formula	symmetry	method	average volume per atom [A^3/atom]
TlPbBr3	Cmcm	HSEsol	33.8
Ni3Zn intermetallic	I4/mmm	r²SCAN	11.0